PW6B95-D3(BJ)//ωB97X-D3(BJ) run on gas-phase protolysis CoCp(CO)2 + CH3OH → Co(CH3O)(CO)2 + CpH (remark: the same calculation in ωB97M-V missed its lab check on activation energies; the saddle lies below the separated products) finished: activation enthalpy at 298 K relative to the separated reactants on the triplet surface = 118.4 kJ mol⁻¹